DFT results

Formula  Symmetry  Case  Functional  Remark  Surface energy γ [J m⁻²]
tetragonal As4 Ca1 Cu6 (103)  I4/mmm  -  r²SCAN  -  0.61
rhombohedral Ba2 Bi1 Lu1 O6 (101̄4)  R3̄  -  r²SCAN  -  1.21
monoclinic Fe2 Ge4 Ho3 (100)  C2/m  different surface termination  r²SCAN  -  1.33
orthorhombic Al3 Fe4 Ga1 (001)  Pmmm  -  r²SCAN  -  1.71
rhombohedral Cu4 P10 Sn1 (0001)  R3m  -  r²SCAN  -  0.73
cubic spinel cadmium indate (100)  -  -  r2SCAN+rVV10  -  1.35
tetragonal Al1 Ba3 O5 (112)  I4/mcm  -  r²SCAN  -  0.71
triclinic Li2 O4 Rb2 Si1 (100)  P1̄  -  r²SCAN  -  0.48
triclinic Bi7 O18 Ta3 (010)  P1  -  r²SCAN  -  0.76
CaCr2Se4  P2/m  (001) surface  r²SCAN  -  0.60
tetragonal Co1 Ga2 (101)  P4/mmm  non-spin-polarized  r2SCAN+rVV10  -  1.75
monoclinic O10 Se3 Y2 (101̄)  C2/c  -  r²SCAN  perhaps lowered by a distortion  0.43
rhombohedral barium phosphate (0001)  R3̄m  -  r²SCAN  -  0.43
hexagonal Bi1 Ca1 Cu1 (0001)  P6₃/mmc  -  r²SCAN  -  0.79
Zr2SnC MAX phase  P63/mmc  (0001) surface  r²SCAN  -  1.88
ThCr2Si2-type LaCo2Si2  I4/mmm  (102) surface  r²SCAN  -  1.56
monoclinic Nb5 O15 Sr4 (100)  C2/m  -  r²SCAN  -  1.43
monoclinic Ca5 Ni3 (001)  C2/m  non-spin-polarized  r²SCAN  -  0.35
hexagonal Fe5 Si3 (101̄1)  P6₃/mcm  -  r²SCAN  -  1.98
hexagonal Fe1 Sb1 V1 (202̄1)  P6₃/mmc  -  r²SCAN  -  0.79
triclinic diphosphorus tetrabromide (010)  P1̄  -  r2SCAN+D4  -  0.08
tetragonal Cu1 In3 P2 S2 (001)  P4̄m2  -  r2SCAN+rVV10  -  0.42
monoclinic carbon tetrafluoride (201̄)  C2/c  -  r2SCAN+rVV10  -  0.10
orthorhombic Na1 O6 Pt3 (021)  Cmmm  -  r²SCAN  -  1.20